Computed values

W(110) (clean surface), reaction MoCl5 → MoCl4* + Cl* at a full inhibitor layer of (dimethylamino)trimethylsilane (bound by SiMe3(NMe2) → SiC5H14N* + ½ H2; 2.0 per nm²), 1.48 nm² cell by optB88-vdW//r²SCAN+rVV10 (remark: not checked against measurements; the inhibitors move aside, over an unknown barrier) → final-state energy with products adsorbed, relative to reactants at infinite separation -5.15 eV
(0001) face of wurtzite-structure ZnO after hydroxylation, carrying 5.6 OH bridges per nm², C atom (in C6H18N3Zr; bonded to 3 H and N; one of 6 alike) of the adsorbed product of the step O-H* + Zr(NMe2)4 → O-Zr(NMe2)3* + HNMe2, coverage 0.92 per nm² by PBEsol ΔSCF on r²SCAN+rVV10 geometries (remark: not checked against measurements; the slab has an unscreened polarization field; the product may have lower forms) → core-level shift (CLS) of C 1s relative to C with 3 H and one N as bonded neighbours in the isolated Zr(NMe2)4 molecule -2.35 eV
one manganese atom on an unsupported, defect-free monolayer of 1H-WSe$_2$, where it lands, in a periodic sheet of 81 atoms by HSE06+rVV10 on r²SCAN+rVV10 geometries → highest occupied molecular orbital (HOMO) energy with respect to the vacuum on the atom's side of the sheet -3.88 eV, bottom empty electronic level, measured from the vacuum level on the side where the atom sits -3.44 eV
CH$_2$C(CH$_2$)NCH(a) → CH$_2$C(CH$_2$)N(a) + CH(a) at the Si-terminated CoSi$_2$(111) surface by harmonic transition-state theory on RPBE//rev-vdW-DF2 → log10 of the forward rate constant in s⁻¹ at 200 °C 4.3, log10 of the forward rate constant in s⁻¹ at 300 °C 5.8, log10 of the forward rate constant in s⁻¹ at 400 °C 6.9, log10 of the reverse rate constant in s⁻¹ at 300 °C, per site at unit coverages 7.7
gaseous triisopropoxoaluminium (Al(OiPr)3), C atom (bonded to H, O and 2 C; one of 3 alike), isolated molecule by HSE06 ΔSCF on r²SCAN+rVV10 geometries (remark: its lab check passed, but lacked some of these elements) → binding energy E$_b$ of the carbon 1s level with respect to the vacuum level on a scale anchored to one measured peak 291.98 eV, C 1s core-level shift with respect to C bound to 4 H atoms in gaseous CH$_4$ 1.14 eV
β-Si$_3$N$_4$(0001) with 6.0 NH$_2$/nm² and 6.0 NH/nm², band of the N-H stretch of hydrogen-bonded NH bonded to two Si (2 modes per cell) at the reacting site after the step N-H* + SiMe2(NMe2)2 → N-SiMe2(NMe2)* + HNMe2, 1.5 nm² cell by r²SCAN+rVV10 (remark: not checked against measurements; the product may have lower forms) → absolute IR intensity A per cell (E-field perpendicular to the surface) 52 km/mol
pristine TiN(100), (benzene)(1,3-cyclohexadiene)ruthenium adsorbed on a full inhibitor layer of acetic acid (bound by AcOH → C2H3O2* + ½ H2; 5.6 per nm²), 1.78 nm² cell by transition-state theory on optB88-vdW//r²SCAN+rVV10 (remark: not checked against measurements; with estimated vibrations) → common logarithm of k$_{des}$ in s⁻¹ for the molecularly adsorbed species leaving intact at 150 °C 11.0, common logarithm of k$_{des}$ in s⁻¹ for the molecularly adsorbed species leaving intact at 250 °C 12.4
gas-phase dissociative electron attachment e⁻ + Nb(NtBu)(NEt2) → Nb(NtBu) + NEt2⁻ by PBE0-D3(BJ)//ωB97X-D3(BJ) (remark: not checked against measurements; a ground state's spin is unsure) → 0 K thermochemical threshold energy 2.57 eV
amorphous HfO$_2$ surface bearing 6.7 OH groups per nm², HfI4 adsorbed on a full inhibitor layer of ethanol (bound by EtOH + OH* → C2H5O* + H2O; 5.9 per nm²), less one molecule per cell,, 1.19 nm² cell by optB88-vdW//r²SCAN+rVV10 (remark: not checked against measurements; one patch of a glass that a learned potential made) → E$_{ads}$ of the molecule (negative = bound) -0.99 eV
adlayer of PhMe on Mo(110), 1.12 nm² cell by RPBE//rev-vdW-DF2 (remark: not checked against measurements; a forced packing, past saturation) → ΔE$_{ads}$ per adsorbate (mean, 3.6 nm^-2, negative = exothermic) 1.09 eV
subsurface interstitial F under the Si-terminated C54-TiSi2(111) surface, axes a < b < c, the most weakly bound atom of an adsorbed layer of 10.3 F atoms/nm² (7 per cell), with the others left on the surface, most stable site 2.15 to 4.3 Å deep by rev-vdW-DF2 (remark: this method missed its lab check on pure metals; the clean surface is partly reconstructed; the layer reconstructs the surface, and other reconstructions may be lower; metastable, as a structure with a displaced host atom lies lower) → energy relative to adsorbed F 4.04 eV
the aqueous cleavage of the Si-O bond of Si(OH)2F-OSiH3 (a cluster model of SiO2) by OH⁻, 2 further explicit waters, etchant at 1 mol/L, associative path by r²SCAN-D4/SMD//B3LYP-D4 (remark: this method missed its lab check) → G$_{rel}$ of the reactant complex (RC) at 25 °C, with the infinitely separated reactants set to zero -39.8 kJ mol⁻¹, Gibbs free energy change at 25 °C from the separated reactants to transition state 1 (Si-O bond-forming step) 12.8 kJ mol⁻¹, Gibbs free energy change for forming the intermediate adduct from the separated reactants at 25 °C -37.7 kJ mol⁻¹, relative free energy of TS2 at 25 °C (Si-O cleavage, separated reactants taken as zero) -12.2 kJ mol⁻¹, G(product complex) − G(separated reactants) at 25 °C -42.7 kJ mol⁻¹
Si–Cl cleavage reaction of SiCl$_3$-Cl with OH⁻ in water, 3 further explicit waters, etchant at 1 mol/L, associative path by ωB97M-V/SMD//B3LYP-D4 (remark: this method missed its lab check) → E$_{elec}$(RC) rel. to isolated reactants -14.1 kJ mol⁻¹, electronic energy change from the isolated reactants to the first TS (silicon–oxygen bond formation and hydrogen transfer) -6.9 kJ mol⁻¹, E$_{el}$(adduct intermediate) − E$_{el}$(separated reactants) -163.3 kJ mol⁻¹, electronic energy change from the isolated reactants to transition state 2 (Si-Cl bond dissociation) -162.3 kJ mol⁻¹, electronic energy of the product complex relative to the isolated reactants -193.7 kJ mol⁻¹
the gas-phase oxidative addition IrH(CO)3 + HCl → IrH2Cl(CO)3 by ωB97M-V//ωB97X-D3(BJ) → Eckart transmission coefficient for the highest-energy transition state at 100 °C 1.4, Eckart transmission coefficient for the highest-energy transition state at 200 °C 1.2, Eckart transmission coefficient for the highest-energy transition state at 300 °C 1.1, Eckart transmission coefficient for the highest-energy transition state at 400 °C 1.1
w-AlN, $\mathrm{v_{Al}}$–$\mathrm{C_{N}}$ pair, charge -2, atom: N with 3 Al at 1.80 to 1.82 Å, 2.1 Å from the defect by HSE06 ΔSCF on r²SCAN geometries (remark: such values missed their lab check) → N 1s XPS chemical shift relative to the defect-free host -2.61 eV
gas-phase dissociative ionization e⁻ + PH2(iPr) → PH2 + iPr⁺ + 2 e⁻ by PBE0-D3(BJ)//ωB97X-D3(BJ) (remark: not checked against measurements) → 0 K thermochemical threshold energy 10.07 eV